Calculated properties

r2SCAN+rVV10 predicts that SiH3Cl adsorbed on TiN(111), with a full layer of NH in the places of the next N (coverage 1.08 per nm², intact) (remark: an idealized termination) has a shortest nonbonded Si···H distance between adsorbate Si and surface H of 2.93 Å, a largest Si-Cl bond length change upon adsorption of 0.006 Å and a largest Si-H bond length change upon adsorption of 0.002 Å.